- regular Si atom (as a self-trapping site) near the interface of HfO2/nitrided SiO2 on Si(001), 1.2 Å into the amorphous SiO2 from interface 2, the first interface of SiO2 with HfO2, at a site bonded to 4 O: r2SCAN meta-GGA (remark: one site in one model; shallow levels aren't counted) most stable charge state over the full Si bandgap 0.00 e